Calculated properties

Crystal; Space group; System; Theory; Remark; Result
cross-layer V_Se–W_Se complex in freestanding single-layer 2H-WSe2; -; -; r²SCAN+rVV10+SOC; such values missed their lab check; "transition level above valence band (+2/+1) -0.82 eV; transition level below conduction band (+2/+1) 2.24 eV; transition level relative to the vacuum level (+2/+1) -5.91 eV; transition level above valence band (+1/0) -0.02 eV; transition level below conduction band (+1/0) 1.43 eV; transition level relative to the vacuum level (+1/0) -5.11 eV"
Al7BN8; Cm; Y replacing Al, ordered-alloy cell, site 4b, N coordination number 4, mean interatomic distance to these N atoms 1.90 Å; HSE06; the host's gap may be too narrow; "transition level above valence band (+3/+2) 0.54 eV; transition level below conduction band (+3/+2) 4.52 eV"
theta-alumina; C2/m; F–H complex (F_{O}–H_{i}), lowest-energy structure taken separately for each charge; r2SCAN; "one charge would lose its carrier to a band; not checked against measurements"; "transition level above valence band (0/-2) 5.74 eV; pressure coefficient of the transition level's height above the valence band (0/-2) 17 meV/GPa; pressure coefficient of the transition level's depth below the conduction band (0/-2) 28 meV/GPa"
2H-molybdenum disulfide; -; Sc replacing Mo; DD-RSH-CAM; "less sure for a partly filled d or f shell; this method missed its lab check"; "transition level above valence band (0/-1) 0.10 eV; transition level below conduction band (0/-1) 1.37 eV; transition level above valence band (-1/-2) 0.89 eV; transition level below conduction band (-1/-2) 0.57 eV"
2H-MoSe2; P63/mmc; interstitial F; HSE06 + a hydrogenic model with r²SCAN's band mass; "a lower state may be missing; this method missed its lab check"; "transition level above valence band (0/-1) 0.08 eV; transition level below conduction band (0/-1) 1.33 eV"
ζ-niobium pentoxide; -; C replacing O, occupying 8f with 2 Nb neighbours at an average 1.94 Å; DD-RSH-CAM; a charge may not be stable; "transition level above valence band (+4/+1) 3.95 eV; transition level below conduction band (+4/+1) 1.02 eV"
4H-silicon carbide; -; O–F complex (O_{C}–F_{i}), lowest-energy structure taken separately for each charge; r2SCAN; not checked against measurements; "transition level above valence band (+1/0) 2.33 eV; pressure coefficient of the transition level's height above the valence band (+1/0) 8 meV/GPa; pressure coefficient of the transition level's depth below the conduction band (+1/0) -5 meV/GPa"
Al atom occupying the B lattice site of a freestanding h-BN single layer; -; -; dielectric-dependent range-separated hybrid r²SCAN; such values missed their lab check; "transition level above valence band (0/-1) 5.90 eV; transition level relative to the vacuum level (0/-1) -1.95 eV"
amorphous Ga2O3 containing an O_i defect; -; at a site where it rests at charge 0 as a peroxide ion, with O bonded to Ga at 2.14 Å, Ga at 2.16 Å, and O bonded to Ga at 1.84 Å; HSE06; "a learned potential made the glass; not checked against measurements, and a related check on crystals missed; one site in one model"; transition level above valence band (0/-2) 1.93 eV
N_O defect in amorphous InGaZnO4; -; parent site O, CN = 4: Ga (1.83 Å), In (2.11, 2.18, 2.27 Å); r2SCAN; "a learned potential made the glass; not checked against measurements, and a related check on crystals missed; one site in one model"; transition level above valence band (+1/-1) 0.64 eV
wurtzite AlN; P63mc; vacancy of N, in its lowest form at each charge; r2SCAN; "the spin is unsure; not checked against measurements"; "transition level above valence band (0/-1) 4.30 eV; pressure coefficient of the transition level's height above the valence band (0/-1) 9 meV/GPa; pressure coefficient of the transition level's depth below the conduction band (0/-1) 33 meV/GPa"
cristobalite-like germanium diselenide; I-42d; interstitial C; HSE06; "a lower state may be missing; the host's gap may be too narrow; this method missed its lab check"; "transition level above valence band (+2/0) 0.47 eV; transition level below conduction band (+2/0) 2.02 eV"
interstitial nickel within the layer of free-standing single-layer 1T-SnS2; -; -; r²SCAN+rVV10+SOC; "the same atoms are lower as another defect; a charge between them is left out, and may be lower; such values missed their lab check"; "transition level above valence band (+2/0) 0.32 eV; transition level below conduction band (+2/0) 1.63 eV; transition level relative to the vacuum level (+2/0) -6.79 eV"
N-doped amorphous In-Zn-O (one N_O, In:Zn = 1:3); -; at the oxygen position bound to zinc at 1.95, 1.98 and 2.01 Å and to indium at 2.22 Å before defect formation; r2SCAN; "a learned potential made the glass; not checked against measurements, and a related check on crystals missed; one site in one model; the holes would rather be in the valence band"; transition level above valence band (+1/-1) -0.01 eV
W_ads on the Se surface of free-standing monolayer 2H-WSSe (Janus); -; -; HSE06; "the same atoms are lower as another defect; such values missed their lab check"; "transition level above valence band (+1/0) 0.59 eV; transition level below conduction band (+1/0) 1.65 eV; transition level relative to the vacuum level (+1/0) -5.22 eV; transition level above valence band (0/-1) 2.47 eV; transition level below conduction band (0/-1) -0.23 eV; transition level relative to the vacuum level (0/-1) -3.35 eV"
monoclinic hafnium oxide; P2_1/c; Re replacing Hf, net magnetization 2 μB (q = +1), 3 μB (q = 0); DD-r²SCAN; -; "transition level above valence band (+1/0) 3.26 eV; transition level below conduction band (+1/0) 3.32 eV"
wurtzite GaN; P63mc; Sr on Ga's site; HSE06; "the host's gap may be too narrow; not checked against measurements"; "transition level above valence band (+1/0) 0.26 eV; transition level below conduction band (+1/0) 2.95 eV; transition level above valence band (0/-1) 0.69 eV; transition level below conduction band (0/-1) 2.53 eV"
magnesium oxide (MgO); Fm-3m; interstitial Cl; r²SCAN with HSE06 band edges; "a lower state may be missing; the guest may have taken a host atom's site; the host's gap may be too narrow; the carriers probably lie mostly on the host's atoms"; "transition level above valence band (+1/-1) 4.56 eV; transition level below conduction band (+1/-1) 1.98 eV"
an extra Al atom in organosilicate glass (SiCOH) with one methyl group to three Si; -; mean over cells' lowest sites; PBEsol on r²SCAN geometries; "not checked against measurements; the glass is a bond-switching model"; "transition level above valence band (+2/+1) 0.44 eV; transition level above valence band (+1/0) 4.22 eV"
wurtzite cadmium sulfide; P6_3mc; interstitial B; DD-RSH-CAM; "a lower state may be missing; this method missed its lab check"; "transition level above valence band (+3/+1) 1.85 eV; transition level below conduction band (+3/+1) 0.96 eV; transition level above valence band (+1/0) 2.55 eV; transition level below conduction band (+1/0) 0.26 eV"
K adatom on free-standing monolayer 2H-WS2; -; -; dielectric-dependent range-separated hybrid r²SCAN; "a shallow level, mostly set by the cell's size; depends on the cell's size; such values missed their lab check"; "transition level above valence band (+1/0) 2.18 eV; transition level below conduction band (+1/0) 0.75 eV; transition level relative to the vacuum level (+1/0) -4.25 eV"
β-silicon nitride; -; interstitial Al; r²SCAN with HSE06 band edges; "a lower state may be missing; a charge may not be stable; the host's gap may be too narrow"; "transition level above valence band (+2/+1) 1.69 eV; transition level below conduction band (+2/+1) 4.08 eV"
hexagonal lanthanum oxide; P-3m1; La-site vacancy, μ_tot(q = -1) = 0 μB, μ_tot(q = -2) = 1 μB, q = -2 in a metastable atomic configuration; HSE06; one charge is never the lowest (negative U); "transition level above valence band (-1/-2) 2.13 eV; transition level below conduction band (-1/-2) 3.11 eV"
c-indium oxide; -; interstitial N; r²SCAN with HSE06 band edges; "a lower state may be missing; the host's gap may be too narrow"; "transition level above valence band (+2/+1) 1.80 eV; transition level below conduction band (+2/+1) 0.80 eV; transition level above valence band (+1/0) 2.22 eV; transition level below conduction band (+1/0) 0.39 eV"